PBEsol ΔSCF on r2SCAN+rVV10 geometries gives a V atom (bonded to O and 3 Cl, and to O of the surface) of intact adsorbed VOCl3 on α-cristobalite SiO2(101) with 4.9 single silanols per nm² (coverage 0.61 per nm²) (remark: not checked against measurements; less sure, as electrons probably drifted into a level that the hole pulls down; less sure for a transition metal in a compound) a V 2p3/2 XPS peak shift on the binding-energy scale (zero at V bonded to O and 3 Cl in gas-phase VOCl3) of -0.88 eV.